At the optB88-vdW//rev-vdW-DF2 level, cyclo[CCCH(O)CHCHCH]* → CCHCHCHCH(C)O* on Ru(10-15) (remark: the same calculation in rev-vdW-DF2 missed its lab check) shows an activation barrier from the adsorbed reactant of 0.71 eV.

At the optB88-vdW//rev-vdW-DF2 level, the surface reaction MoCl_ad → Mo_ad + Cl_ad on I/Mo(110) (I precoverage 6.2 atoms nm⁻²) (surface cell area 1.12 nm²) (remark: the same calculation in rev-vdW-DF2 missed its lab check on clean surfaces' barriers; the barrier may be too high, as the path starts above the reactants' lowest state) shows an activation barrier from the adsorbed reactant of 0.64 eV, a reverse activation barrier from the separately adsorbed products of 0.94 eV and an energy of the transition state less that on the clean surface, both relative to the gas of 1.19 eV.